Within r²SCAN, an O atom (bonded to 1 In and 2 Ga; 2.99 Å from the defect) at an O vacancy (charge 0; the missing O was bonded to 1 In and 2 Ga; nearest metals Ga at 1.7 Å, In at 1.9 Å, Ga at 2.4 Å, In at 3.3 Å and Ga at 3.4 Å) in amorphous InGaZnO4 (cooled at 3 K/ps) (remark: such values missed their lab check; a learned potential made the glass) is found to have a ¹⁷O quadrupole coupling constant (C_Q) of 4.77 MHz and a η_Q of 0.26.